DFT results

DFT (PBEsol) run on CuPt-ordered InP0.5As0.5, (11-20) surface plane, d_slab = 8.5 Å finished: VBM depth below vacuum = 5.07 eV